Computed values

At the PBEsol level, the band of the wag of CH2 bonded to C and N (3 modes per cell) at the reacting site after the step Si-H* + Hf(NEtMe)4 → Si-Hf(NEtMe)3* + HNEtMe on Si(111), with one H on each top Si atom (1.2 nm² cell) (remark: not checked against measurements; the product may have lower forms) shows an integrated IR absorption intensity per cell, polarised along the surface normal of 4.0 km/mol.